DFT results

Within r²SCAN, an In atom (with a share of the trapped electrons; neighbours O at 2.14, 2.28, 2.29, 2.37 and 2.50 Å; nearest metal Zn at 2.75 Å; 2.65 Å from the defect) at interstitial H (charge -1; as a hydroxyl; nearest metals Zn at 2.4 Å, Ga at 2.4 Å, Ga at 2.5 Å, In at 2.7 Å and Zn at 2.7 Å) in amorphous InGaZnO4 (cooled at 270 K/ps) (remark: not checked against measurements; a learned potential made the glass; the structure isn't a minimum in HSE06; it may ionize in a larger cell; metals trap two of the electrons, and in HSE06 such forms are almost never as stable as charge +1; without the cell's charged background, about 0.2 eV higher per unit of positive charge; with the core hole its sign may differ) is found to have an initial-state In 1s binding-energy shift (relative to its element's mean in the defect-free film) of 0.14 eV and an initial-state In 1s binding-energy shift (relative to the same atom without the defect) of -0.05 eV.